Calculated properties

Task: estimate the optB88-vdW//rev-vdW-DF2 result for CF₃CO(ads) → CCF₃(ads) + O(ads) on Ir(111) at an O precoverage of 5.8 nm⁻² (1.03 nm² cell) (remark: the same calculation in rev-vdW-DF2 missed its lab check on clean surfaces' barriers; the barrier may be too high, as the path starts above the reactants' lowest state).
Answer: activation energy from the adsorbed reactant 1.96 eV, reverse barrier referenced to the products adsorbed separately 1.68 eV and change in apparent activation energy relative to the clean surface, both measured from the gas phase 0.75 eV